DFT results

Si dangling bond (backed by one Ge, one O and one Si) with added NH2 near the interface of HfO2/SiO2 on Si0.75Ge0.25(001) strained to Si, 0.6 Å from interface 1 into the Si₀.₇₅Ge₀.₂₅, whose upper (001) face abuts SiO₂ by HSE06 (remark: one site in one model; shallow levels aren't counted; a lower structure may be missing) => stable charge state for E_F from E_V to E_C in Si₀.₇₅Ge₀.₂₅ 0.00 e
Ge dangling bond (backed by two Si and one Ge) with added H near the interface of SiO2 on relaxed Si0.75Ge0.25(001), 1.4 Å deep in Si₀.₇₅Ge₀.₂₅, measured from interface 1 by r2SCAN (remark: one site in one model; shallow levels aren't counted; a lower structure may be missing) => stable charge state for E_F from E_V to E_C in Si₀.₇₅Ge₀.₂₅ 0.00 e